Relaxed structures from a DFT study of SiH3N(CH3)2 adsorbed on Co/Si-terminated CoSi(100) precovered with 8.5 Cl per nm²

They can include metastable forms and reference structures, such as a clean host or a free molecule. Learned potentials proposed many of the starting structures, and made any amorphous part.

A slab (C2Cl10Co48H9NSi49), relaxed in rev-vdW-DF2 with the first 48 atoms held:
119
Lattice="12.4992 0 0 -3.1248 9.3744 0 0 0 27.5" pbc="T T F"
Co 0 2.219 6
Co 6.25 2.219 6
Co 3.125 5.344 6
Co 9.374 5.344 6
Co 0 8.469 6
Co 6.25 8.469 6
Si 0.983 0 6.055
Si 7.232 0 6.055
Si 4.107 3.125 6.055
Si 10.357 3.125 6.055
Si 0.983 6.25 6.055
Si 7.232 6.25 6.055
Si 4.687 0.58 6.874
Si 10.937 0.58 6.874
Co 2.468 1.562 6.929
Co 8.718 1.562 6.929
Si 1.562 3.704 6.874
Si 7.812 3.704 6.874
Co -0.657 4.687 6.929
Co 5.593 4.687 6.929
Si -1.562 6.829 6.874
Si 4.687 6.829 6.874
Co 2.468 7.812 6.929
Co 8.718 7.812 6.929
Co 4.687 2.468 8.21
Co 10.937 2.468 8.21
Co 1.562 5.593 8.21
Co 7.812 5.593 8.21
Co -1.562 8.718 8.21
Co 4.687 8.718 8.21
Si 0.58 1.562 8.264
Si 6.829 1.562 8.264
Si 3.704 4.687 8.264
Si 9.954 4.687 8.264
Si 0.58 7.812 8.264
Si 6.829 7.812 8.264
Co 5.344 0 9.138
Co 11.594 0 9.138
Si 3.125 0.983 9.084
Si 9.374 0.983 9.084
Co 2.219 3.125 9.138
Co 8.469 3.125 9.138
Si 0 4.107 9.084
Si 6.25 4.107 9.084
Co -0.906 6.25 9.138
Co 5.344 6.25 9.138
Si 3.125 7.232 9.084
Si 9.374 7.232 9.084
Co 0.006 2.207 10.409
Co 6.255 2.207 10.41
Co 3.148 5.361 10.405
Co 9.398 5.361 10.404
Co -0.001 8.463 10.439
Co 6.248 8.463 10.439
Si 4.106 3.098 10.473
Si 10.356 3.098 10.472
Si 0.989 6.261 10.469
Si 7.239 6.26 10.469
Si -2.142 9.351 10.536
Si 4.107 9.351 10.537
Co 2.482 1.534 11.312
Co 8.731 1.533 11.311
Si 1.586 3.667 11.286
Si 7.834 3.666 11.286
Co -0.641 4.626 11.299
Co 5.608 4.627 11.299
Si -1.53 6.793 11.327
Si 4.72 6.793 11.327
Si 4.636 0.551 11.368
Si 10.885 0.55 11.367
Co 2.507 7.795 11.359
Co 8.757 7.794 11.359
Co 1.578 5.581 12.521
Co 7.828 5.58 12.521
Co 4.754 2.494 12.588
Co 11 2.491 12.585
Si 0.629 1.538 12.725
Si 6.88 1.536 12.729
Si 3.689 4.699 12.716
Si 9.937 4.698 12.714
Co -1.603 8.603 12.726
Co 4.648 8.603 12.728
Si 0.62 7.747 12.777
Si 6.871 7.748 12.774
Co 2.25 3.078 13.434
Co 8.5 3.074 13.433
Co -0.882 6.107 13.407
Co 5.369 6.108 13.408
Co 2.223 9.308 13.439
Co 8.475 9.308 13.438
Si 0.135 3.993 13.502
Si 6.386 3.996 13.51
Si 3.142 7.063 13.668
Si 9.393 7.06 13.672
Si 9.903 1.445 14.282
Si 3.657 1.45 14.279
Cl -0.948 9.27 14.87
Cl 5.314 9.252 14.879
Cl -0.545 4.869 15.412
Cl 5.727 4.892 15.418
Cl 5.18 0.664 15.674
Cl 11.44 0.674 15.67
Cl 8.936 2.944 15.688
Cl 2.69 2.954 15.695
Cl 2.769 6.735 15.731
Cl 9.003 6.736 15.732
H 0.033 7.316 16.893
H 1.231 5.181 17.825
C -0.303 7.492 17.932
H -1.279 7.996 17.897
H 10.156 4.459 18.088
H 0.431 8.176 18.399
N -0.394 6.256 18.686
C 0.86 5.536 18.807
Si 10.598 5.492 19.081
H 1.64 6.19 19.237
H 9.566 6.563 19.157
H 0.743 4.664 19.466
H 10.77 4.8 20.392

A slab (C2Cl10Co48H9NSi49), relaxed in rev-vdW-DF2 with the first 48 atoms held:
119
Lattice="12.4992 0 0 -3.1248 9.3744 0 0 0 27.5" pbc="T T F"
Co 0 2.219 6
Co 6.25 2.219 6
Co 3.125 5.344 6
Co 9.374 5.344 6
Co 0 8.469 6
Co 6.25 8.469 6
Si 0.983 0 6.055
Si 7.232 0 6.055
Si 4.107 3.125 6.055
Si 10.357 3.125 6.055
Si 0.983 6.25 6.055
Si 7.232 6.25 6.055
Si 4.687 0.58 6.874
Si 10.937 0.58 6.874
Co 2.468 1.562 6.929
Co 8.718 1.562 6.929
Si 1.562 3.704 6.874
Si 7.812 3.704 6.874
Co -0.657 4.687 6.929
Co 5.593 4.687 6.929
Si -1.562 6.829 6.874
Si 4.687 6.829 6.874
Co 2.468 7.812 6.929
Co 8.718 7.812 6.929
Co 4.687 2.468 8.21
Co 10.937 2.468 8.21
Co 1.562 5.593 8.21
Co 7.812 5.593 8.21
Co -1.562 8.718 8.21
Co 4.687 8.718 8.21
Si 0.58 1.562 8.264
Si 6.829 1.562 8.264
Si 3.704 4.687 8.264
Si 9.954 4.687 8.264
Si 0.58 7.812 8.264
Si 6.829 7.812 8.264
Co 5.344 0 9.138
Co 11.594 0 9.138
Si 3.125 0.983 9.084
Si 9.374 0.983 9.084
Co 2.219 3.125 9.138
Co 8.469 3.125 9.138
Si 0 4.107 9.084
Si 6.25 4.107 9.084
Co -0.906 6.25 9.138
Co 5.344 6.25 9.138
Si 3.125 7.232 9.084
Si 9.374 7.232 9.084
Co 0.006 2.207 10.41
Co 6.255 2.207 10.41
Co 3.148 5.361 10.405
Co 9.398 5.361 10.405
Co -0.002 8.463 10.439
Co 6.249 8.463 10.439
Si 4.106 3.099 10.472
Si 10.356 3.098 10.472
Si 0.989 6.26 10.47
Si 7.239 6.261 10.469
Si -2.142 9.351 10.538
Si 4.108 9.351 10.537
Co 2.481 1.533 11.312
Co 8.732 1.533 11.312
Si 1.585 3.666 11.287
Si 7.834 3.667 11.286
Co -0.641 4.627 11.299
Co 5.608 4.627 11.299
Si -1.53 6.793 11.328
Si 4.719 6.792 11.327
Si 4.636 0.552 11.364
Si 10.886 0.551 11.367
Co 2.508 7.794 11.359
Co 8.758 7.794 11.359
Co 1.578 5.579 12.522
Co 7.828 5.58 12.521
Co 4.751 2.493 12.585
Co 11.002 2.493 12.585
Si 0.631 1.536 12.73
Si 6.88 1.538 12.725
Si 3.688 4.698 12.716
Si 9.938 4.699 12.717
Co -1.6 8.603 12.73
Co 4.649 8.601 12.728
Si 0.621 7.747 12.775
Si 6.871 7.748 12.773
Co 2.25 3.075 13.436
Co 8.498 3.076 13.433
Co -0.882 6.106 13.41
Co 5.368 6.108 13.408
Co 2.228 9.308 13.43
Co 8.474 9.309 13.436
Si 0.135 3.995 13.508
Si 6.384 3.995 13.51
Si 3.142 7.061 13.671
Si 9.393 7.062 13.673
Si 3.654 1.446 14.28
Si 9.896 1.446 14.274
Cl -0.925 9.25 14.883
Cl 5.314 9.252 14.879
Cl -0.528 4.887 15.421
Cl 5.719 4.889 15.417
Cl 5.207 0.677 15.644
Cl 11.437 0.68 15.662
Cl 2.69 2.943 15.695
Cl 8.937 2.947 15.69
Cl 2.757 6.739 15.731
Cl 8.99 6.735 15.731
H -0.871 7.293 17.246
H -2.341 9.164 17.578
H 0.777 7.317 17.925
C -0.263 7.62 18.108
N -0.353 9.064 18.26
C 1.408 0.172 18.403
H 1.382 1.272 18.369
H 3.969 1.993 18.623
H 2.219 9.316 18.659
H -0.637 7.077 19
Si 4.05 0.566 19.051
H -2.186 9.215 19.353
H 3.937 0.528 20.549

A slab (C2Cl10Co48H9NSi49), relaxed in rev-vdW-DF2 with the first 48 atoms held:
119
Lattice="12.4992 0 0 -3.1248 9.3744 0 0 0 27.5" pbc="T T F"
Co 0 2.219 6
Co 6.25 2.219 6
Co 3.125 5.344 6
Co 9.374 5.344 6
Co 0 8.469 6
Co 6.25 8.469 6
Si 0.983 0 6.055
Si 7.232 0 6.055
Si 4.107 3.125 6.055
Si 10.357 3.125 6.055
Si 0.983 6.25 6.055
Si 7.232 6.25 6.055
Si 4.687 0.58 6.874
Si 10.937 0.58 6.874
Co 2.468 1.562 6.929
Co 8.718 1.562 6.929
Si 1.562 3.704 6.874
Si 7.812 3.704 6.874
Co -0.657 4.687 6.929
Co 5.593 4.687 6.929
Si -1.562 6.829 6.874
Si 4.687 6.829 6.874
Co 2.468 7.812 6.929
Co 8.718 7.812 6.929
Co 4.687 2.468 8.21
Co 10.937 2.468 8.21
Co 1.562 5.593 8.21
Co 7.812 5.593 8.21
Co -1.562 8.718 8.21
Co 4.687 8.718 8.21
Si 0.58 1.562 8.264
Si 6.829 1.562 8.264
Si 3.704 4.687 8.264
Si 9.954 4.687 8.264
Si 0.58 7.812 8.264
Si 6.829 7.812 8.264
Co 5.344 0 9.138
Co 11.594 0 9.138
Si 3.125 0.983 9.084
Si 9.374 0.983 9.084
Co 2.219 3.125 9.138
Co 8.469 3.125 9.138
Si 0 4.107 9.084
Si 6.25 4.107 9.084
Co -0.906 6.25 9.138
Co 5.344 6.25 9.138
Si 3.125 7.232 9.084
Si 9.374 7.232 9.084
Co 0.016 2.221 10.4
Co 6.275 2.222 10.412
Si 10.362 3.135 10.446
Co 3.138 5.359 10.418
Co 9.403 5.352 10.406
Co -0.007 8.466 10.441
Co 6.242 8.45 10.435
Si 4.115 3.125 10.473
Si 7.239 6.24 10.464
Si 0.979 6.254 10.479
Si -2.141 9.353 10.52
Si 4.106 9.35 10.534
Si 4.708 0.551 11.298
Si 10.933 0.563 11.275
Co 8.712 1.53 11.333
Si 1.567 3.676 11.303
Si 7.847 3.657 11.301
Co -0.655 4.661 11.332
Si -1.539 6.802 11.341
Si 4.684 6.837 11.347
Co 2.502 7.781 11.348
Co 8.769 7.773 11.335
Co 2.484 1.526 11.36
Co 5.58 4.682 11.375
Co 4.76 2.468 12.55
Co 10.957 2.493 12.503
Co 7.825 5.546 12.524
Co 1.536 5.564 12.552
Si 0.557 1.631 12.702
Si 3.671 4.71 12.737
Si 6.894 7.732 12.704
Co -1.611 8.668 12.723
Si 6.838 1.504 12.847
Si 9.959 4.649 12.806
Si 0.584 7.761 12.779
Co 4.741 8.727 12.767
Co 8.455 9.29 13.374
Si 3.271 0.967 13.512
Si 9.532 0.991 13.523
Co 8.485 2.991 13.524
Co 2.296 3.051 13.451
Si 6.373 3.974 13.488
Co -0.876 6.119 13.472
Co 5.32 6.21 13.519
Co 2.177 9.271 13.491
Si 0.103 4 13.718
Si 9.381 7.021 13.653
Si 2.985 7.058 13.715
Cl 1.876 0.094 14.957
Cl 5.312 7.889 14.989
H 1.948 9.104 15.044
Cl 10.706 0.486 15.372
Cl 5.641 4.709 15.366
Cl 2.737 3.177 15.574
Cl -0.494 3.391 15.628
Cl -0.567 6.537 15.557
Cl 8.725 6.753 15.631
Cl 8.503 3.1 15.688
Cl 2.612 6.493 15.717
H 5.24 2.057 15.945
H 7.2 0.467 16.226
Si 5.741 0.691 16.192
H 3.278 1.203 17.432
N 5.057 0.081 17.634
H -0.094 8.848 17.831
C 3.674 0.356 18.008
H 3.588 8.235 18.105
H 1.999 7.465 18.371
C 2.558 8.415 18.437
H 3.622 0.609 19.08
H 2.578 8.729 19.495

A slab (C2Cl10Co48H9NSi49), relaxed in rev-vdW-DF2 with the first 48 atoms held:
119
Lattice="12.4992 0 0 -3.1248 9.3744 0 0 0 27.5" pbc="T T F"
Co 0 2.219 6
Co 6.25 2.219 6
Co 3.125 5.344 6
Co 9.374 5.344 6
Co 0 8.469 6
Co 6.25 8.469 6
Si 0.983 0 6.055
Si 7.232 0 6.055
Si 4.107 3.125 6.055
Si 10.357 3.125 6.055
Si 0.983 6.25 6.055
Si 7.232 6.25 6.055
Si 4.687 0.58 6.874
Si 10.937 0.58 6.874
Co 2.468 1.562 6.929
Co 8.718 1.562 6.929
Si 1.562 3.704 6.874
Si 7.812 3.704 6.874
Co -0.657 4.687 6.929
Co 5.593 4.687 6.929
Si -1.562 6.829 6.874
Si 4.687 6.829 6.874
Co 2.468 7.812 6.929
Co 8.718 7.812 6.929
Co 4.687 2.468 8.21
Co 10.937 2.468 8.21
Co 1.562 5.593 8.21
Co 7.812 5.593 8.21
Co -1.562 8.718 8.21
Co 4.687 8.718 8.21
Si 0.58 1.562 8.264
Si 6.829 1.562 8.264
Si 3.704 4.687 8.264
Si 9.954 4.687 8.264
Si 0.58 7.812 8.264
Si 6.829 7.812 8.264
Co 5.344 0 9.138
Co 11.594 0 9.138
Si 3.125 0.983 9.084
Si 9.374 0.983 9.084
Co 2.219 3.125 9.138
Co 8.469 3.125 9.138
Si 0 4.107 9.084
Si 6.25 4.107 9.084
Co -0.906 6.25 9.138
Co 5.344 6.25 9.138
Si 3.125 7.232 9.084
Si 9.374 7.232 9.084
Co 0.006 2.207 10.41
Co 6.256 2.207 10.409
Co 3.148 5.361 10.405
Co 9.398 5.361 10.405
Co -0.001 8.463 10.439
Co 6.248 8.463 10.439
Si 4.106 3.098 10.472
Si 10.356 3.098 10.472
Si 0.989 6.261 10.47
Si 7.239 6.26 10.469
Si -2.142 9.351 10.538
Si 4.107 9.351 10.537
Co 2.481 1.533 11.312
Co 8.732 1.533 11.312
Si 1.585 3.667 11.286
Si 7.835 3.666 11.286
Co -0.641 4.627 11.299
Co 5.608 4.627 11.299
Si -1.53 6.793 11.328
Si 4.719 6.793 11.327
Si 4.636 0.551 11.366
Si 10.886 0.551 11.367
Co 2.507 7.795 11.359
Co 8.758 7.794 11.359
Co 1.578 5.58 12.522
Co 7.827 5.579 12.52
Co 4.752 2.492 12.585
Co 11.002 2.492 12.586
Si 0.631 1.536 12.729
Si 6.88 1.538 12.726
Si 3.688 4.699 12.715
Si 9.937 4.698 12.716
Co -1.6 8.603 12.73
Co 4.649 8.602 12.727
Si 0.621 7.747 12.777
Si 6.871 7.748 12.773
Co 2.25 3.077 13.433
Co 8.5 3.075 13.434
Co -0.883 6.106 13.409
Co 5.368 6.108 13.408
Co 2.227 9.308 13.435
Co 8.476 9.307 13.436
Si 0.135 3.995 13.508
Si 6.385 3.995 13.509
Si 3.141 7.062 13.669
Si 9.394 7.061 13.673
Si 3.655 1.449 14.28
Si 9.904 1.445 14.281
Cl -0.932 9.259 14.883
Cl 5.315 9.252 14.879
Cl -0.533 4.884 15.42
Cl 5.721 4.89 15.416
Cl 5.198 0.678 15.655
Cl 11.439 0.672 15.664
Cl 8.94 2.946 15.691
Cl 2.697 2.955 15.688
Cl 2.762 6.733 15.733
Cl 8.977 6.727 15.726
H 0.237 7.166 17.229
H -1.433 7.685 17.576
H 0.954 0.788 17.932
C -0.421 7.606 17.998
H 2.111 8.415 18.185
N 0.076 8.915 18.392
Si 2.099 0.788 18.885
H 2.843 2.08 18.863
H -0.456 6.899 18.853
C 1.431 8.886 18.916
H 4.916 0.531 19.112
H 1.502 8.305 19.858
H 1.552 0.591 20.271

A slab (C2Cl10Co48H9NSi49), relaxed in rev-vdW-DF2 with the first 48 atoms held:
119
Lattice="12.4992 0 0 -3.1248 9.3744 0 0 0 27.5" pbc="T T F"
Co 0 2.219 6
Co 6.25 2.219 6
Co 3.125 5.344 6
Co 9.374 5.344 6
Co 0 8.469 6
Co 6.25 8.469 6
Si 0.983 0 6.055
Si 7.232 0 6.055
Si 4.107 3.125 6.055
Si 10.357 3.125 6.055
Si 0.983 6.25 6.055
Si 7.232 6.25 6.055
Si 4.687 0.58 6.874
Si 10.937 0.58 6.874
Co 2.468 1.562 6.929
Co 8.718 1.562 6.929
Si 1.562 3.704 6.874
Si 7.812 3.704 6.874
Co -0.657 4.687 6.929
Co 5.593 4.687 6.929
Si -1.562 6.829 6.874
Si 4.687 6.829 6.874
Co 2.468 7.812 6.929
Co 8.718 7.812 6.929
Co 4.687 2.468 8.21
Co 10.937 2.468 8.21
Co 1.562 5.593 8.21
Co 7.812 5.593 8.21
Co -1.562 8.718 8.21
Co 4.687 8.718 8.21
Si 0.58 1.562 8.264
Si 6.829 1.562 8.264
Si 3.704 4.687 8.264
Si 9.954 4.687 8.264
Si 0.58 7.812 8.264
Si 6.829 7.812 8.264
Co 5.344 0 9.138
Co 11.594 0 9.138
Si 3.125 0.983 9.084
Si 9.374 0.983 9.084
Co 2.219 3.125 9.138
Co 8.469 3.125 9.138
Si 0 4.107 9.084
Si 6.25 4.107 9.084
Co -0.906 6.25 9.138
Co 5.344 6.25 9.138
Si 3.125 7.232 9.084
Si 9.374 7.232 9.084
Co -0.003 2.212 10.426
Co 6.263 2.228 10.408
Co 3.124 5.344 10.404
Co 9.364 5.335 10.427
Co -0.003 8.476 10.422
Co 6.254 8.457 10.403
Si 7.222 0 10.467
Si 4.112 3.106 10.47
Si 10.361 3.092 10.511
Si 7.224 6.215 10.523
Si 0.991 6.271 10.484
Si -2.136 9.361 10.508
Si 10.94 0.564 11.327
Co 2.497 1.548 11.295
Co 8.77 1.499 11.31
Si 1.573 3.693 11.293
Co 5.623 4.626 11.336
Co -0.636 4.666 11.305
Si -1.525 6.814 11.301
Si 4.659 6.794 11.293
Co 2.465 7.825 11.322
Si 4.627 0.537 11.385
Si 7.836 3.638 11.35
Co 8.739 7.756 11.368
Co 4.677 8.683 12.54
Co 4.775 2.476 12.591
Co 1.624 5.641 12.586
Si 0.643 1.513 12.69
Si 6.884 1.505 12.698
Co 11.05 2.498 12.705
Si 3.68 4.693 12.684
Si 9.967 4.698 12.661
Co 7.788 5.494 12.723
Si 6.786 7.803 12.684
Co -1.512 8.664 12.661
Si 0.687 7.77 12.868
Co 2.262 3.079 13.413
Co 5.304 6.212 13.385
Co 8.45 9.268 13.438
Co 8.578 2.928 13.497
Si 0.165 4.111 13.52
Co -0.918 6.114 13.472
Si 9.485 7.172 13.538
Si 6.248 3.942 13.608
Co 2.325 9.326 13.564
Si 9.389 0.702 13.657
Si 3.269 7.198 13.798
Si 3.749 1.46 14.301
H 6.333 0.521 14.634
Cl 2.171 0.034 14.762
Cl 10.436 3.011 14.88
Cl 8.22 6.135 14.978
Cl 5.15 4.999 15.29
Cl 7.318 2.978 15.358
Cl 1.078 3.268 15.387
H 1.257 6.098 15.58
Cl 8.724 9.302 15.599
Cl 8.801 0.295 15.662
Cl -1.131 6.22 15.66
N 3.067 7.187 15.838
Si 2.21 8.844 15.805
Cl 4.018 2.06 16.333
H 2.624 5.167 16.259
C 2.11 6.134 16.26
H 5.146 7.431 16.376
H 0.899 8.487 16.408
H 6.125 0.251 16.79
C 4.188 7.19 16.84
H 4.247 6.208 17.319
H 1.732 6.352 17.273
H 3.974 7.943 17.613
